Calculated properties

With r2SCAN+rVV10, we obtain for HfO₂, tetragonal, S.G. P42/nmc, N on 3.12% of anion sites, compensating O vacancies on 1.56% of O sites (coherent with the polar phase's (111) plane at -2% biaxial strain, in its own energetically preferred orientation, Hf₃₂O₆₁N₂ simulation cell) (remark: not checked against measurements; the tetragonal cell is distorted, and is tetragonal only on average) a pseudocubic short-axis length of 5.059 angstrom, a length of the middle pseudocubic axis of 5.069 angstrom and a longest pseudocubic lattice parameter of 5.181 angstrom.
Calculations on P42/nmc tetragonal HfO₂:(Al,F), Al on 6.25% of cation sites, F on 3.12% of anion sites (zero stress, one Hf₃₀Al₂O₆₂F₂ special quasirandom structure (SQS)) with DFT (PBEsol) (remark: not checked against measurements) yield a pseudocubic short-axis length of 5.032 angstrom, a length of the middle pseudocubic axis of 5.041 angstrom and a longest pseudocubic lattice parameter of 5.179 angstrom.
Calculations on Hf₀.₅Zr₀.₅O₂, tetragonal, S.G. P42/nmc, N on 9.38% of anion sites, compensating O vacancies on 4.69% of O sites (zero stress, one Hf₁₆Zr₁₆O₅₅N₆ special quasirandom structure (SQS)) with HSE06 hybrid DFT (remark: not checked against measurements) yield a pseudocubic short-axis length of 5.074 angstrom, a length of the middle pseudocubic axis of 5.082 angstrom and a longest pseudocubic lattice parameter of 5.138 angstrom.
Calculations on Ti-substituted Hf₀.₅Zr₀.₅O₂ (monoclinic, P21/c) with a Ti cation fraction of 6.25% (polar-phase (111) in-plane lattice, ε_∥ = +1%, this phase in its lowest-energy epitaxial orientation, single quasirandom Hf₁₅Zr₁₅Ti₂O₆₄ supercell) with DFT-LDA (remark: not checked against measurements) yield a pseudocubic short-axis length of 4.865 angstrom, a length of the middle pseudocubic axis of 5.015 angstrom and a longest pseudocubic lattice parameter of 5.239 angstrom.
With r2SCAN meta-GGA, we obtain for HfO₂ in the tetragonal P42/nmc phase with 6.25% aluminum and 6.25% tantalum substitution on the cation sublattice (polar-phase (001) in-plane lattice, ε_∥ = 0%, this phase in its lowest-energy epitaxial orientation, single quasirandom Hf₂₈Al₂Ta₂O₆₄ supercell) (remark: not checked against measurements; the tetragonal cell is distorted, and is tetragonal only on average) a pseudocubic short-axis length of 4.991 angstrom, a length of the middle pseudocubic axis of 5.097 angstrom and a longest pseudocubic lattice parameter of 5.256 angstrom.
With r2SCAN+rVV10, we obtain for Sn-substituted Hf₀.₅Zr₀.₅O₂ (monoclinic, P21/c) with a Sn cation fraction of 6.25% (polar-phase (001) in-plane lattice, ε_∥ = +2%, this phase in its lowest-energy epitaxial orientation, single quasirandom Hf₁₅Zr₁₅Sn₂O₆₄ supercell) (remark: not checked against measurements) a pseudocubic short-axis length of 5.130 angstrom, a length of the middle pseudocubic axis of 5.137 angstrom and a longest pseudocubic lattice parameter of 5.360 angstrom.
Calculations on antipolar o-ZrO₂ (Pbca) with 12.5% Y cation substitution compensated by 3.12% vacancies on the O sublattice (zero stress, one Zr₂₈Y₄O₆₂ special quasirandom structure (SQS)) with DFT-LDA yield a pseudocubic short-axis length of 5.050 angstrom, a length of the middle pseudocubic axis of 5.092 angstrom and a longest pseudocubic lattice parameter of 5.188 angstrom.
With r2SCAN meta-GGA, we obtain for t-Hf₀.₅Zr₀.₅O₂ (space group P42/nmc) co-doped with 3.12% La and 3.12% Ga on cation sites plus 1.56% compensating V_O per O site (zero stress, one Hf₁₅Zr₁₅LaGaO₆₃ special quasirandom structure (SQS)) (remark: not checked against measurements) a pseudocubic short-axis length of 5.092 angstrom, a length of the middle pseudocubic axis of 5.106 angstrom and a longest pseudocubic lattice parameter of 5.222 angstrom.
Calculations on Ce-doped t-Hf₀.₅Zr₀.₅O₂ (P42/nmc, 6.25% Ce on cation sites) (polar-phase (111) in-plane lattice, ε_∥ = 0%, this phase in its lowest-energy epitaxial orientation, single quasirandom Hf₁₅Zr₁₅Ce₂O₆₄ supercell) with r2SCAN+rVV10 (remark: not checked against measurements) yield a pseudocubic short-axis length of 5.085 angstrom, a length of the middle pseudocubic axis of 5.091 angstrom and a longest pseudocubic lattice parameter of 5.216 angstrom.
With r2SCAN meta-GGA, we obtain for polar Pca2₁ HfO₂ containing Ca on 3.12% of cation sites together with compensating O-site vacancies on 1.56% of O sites (polar-phase (111) in-plane lattice, ε_∥ = +1%, this phase in its lowest-energy epitaxial orientation, single quasirandom Hf₃₁CaO₆₃ supercell) (remark: not checked against measurements) a pseudocubic short-axis length of 5.056 angstrom, a length of the middle pseudocubic axis of 5.094 angstrom and a longest pseudocubic lattice parameter of 5.274 angstrom.
With DFT (PBEsol), we obtain for antipolar o-ZrO₂ (Pbca) with 3.12% Ba cation substitution compensated by 1.56% vacancies on the O sublattice (zero stress, one Zr₃₁BaO₆₃ special quasirandom structure (SQS)) (remark: not checked against measurements) a pseudocubic short-axis length of 5.025 angstrom, a length of the middle pseudocubic axis of 5.104 angstrom and a longest pseudocubic lattice parameter of 5.269 angstrom.
With DFT-LDA, we obtain for P42/nmc-phase HfO₂ (tetragonal) (coherent with the (101) plane of the polar phase at -2% biaxial strain, in its own most stable orientation) (remark: not checked against measurements) a pseudocubic short-axis length of 4.878 angstrom, a length of the middle pseudocubic axis of 5.028 angstrom and a longest pseudocubic lattice parameter of 5.119 angstrom.
With r2SCAN+rVV10, we obtain for ZrO₂ in the tetragonal P42/nmc phase with 12.5% gallium and 12.5% tantalum substitution on the cation sublattice (zero stress, one Zr₂₄Ga₄Ta₄O₆₄ special quasirandom structure (SQS)) (remark: not checked against measurements) a pseudocubic short-axis length of 5.034 angstrom, a length of the middle pseudocubic axis of 5.038 angstrom and a longest pseudocubic lattice parameter of 5.235 angstrom.
Calculations on antipolar orthorhombic (Pbca) HfO2 with Sr on 9.38% of the cation sites and compensating vacancies on 4.69% of the O sites (stress-free, one quasi-random Hf29Sr3O61 cell) with DFT (PBEsol) (remark: not checked against measurements) yield a pseudocubic short-axis length of 5.027 angstrom, a length of the middle pseudocubic axis of 5.134 angstrom and a longest pseudocubic lattice parameter of 5.256 angstrom.
With DFT-LDA, we obtain for gallium and fluorine co-doped monoclinic ZrO₂ (P21/c) with cation-site and anion-site dopant fractions of 6.25% and 3.12% respectively (zero stress, one Zr₃₀Ga₂O₆₂F₂ special quasirandom structure (SQS)) (remark: not checked against measurements) a pseudocubic short-axis length of 5.086 angstrom, a length of the middle pseudocubic axis of 5.148 angstrom and a longest pseudocubic lattice parameter of 5.264 angstrom.
Calculations on Sr-substituted m-phase ZrO₂ (P21/c) with a Sr cation fraction of 3.12% and a compensating O-vacancy fraction of 1.56% (polar-phase (111) in-plane lattice, ε_∥ = +3%, this phase in its lowest-energy epitaxial orientation, single quasirandom Zr₃₁SrO₆₃ supercell) with DFT-LDA (remark: not checked against measurements) yield a pseudocubic short-axis length of 4.958 angstrom, a length of the middle pseudocubic axis of 5.117 angstrom and a longest pseudocubic lattice parameter of 5.328 angstrom.